bare Rh(111), surface Rh atom (bonded to H and 9 Rh, and to C and B of the adsorbate; 0.1 Å above the adsorbate-free surface's top heavy atom; one of 3 alike) beside intact adsorbed BMe3, coverage 1.01 per nm² | r2SCAN ΔSCF on r2SCAN+rVV10 geometries (remark: its lab check passed, but had no case like this) | Rh 3d5/2 BE (vs. EF, one-point calibration to experiment) 307.03 eV | Rh 3d5/2 binding energy shift relative to the substrate peak -0.19 eV | Rh 3d5/2 CLS in the initial-state approximation, relative to the substrate peak -0.30 eV | Rh 3d5/2 final-state shift vs. the substrate line 0.11 eV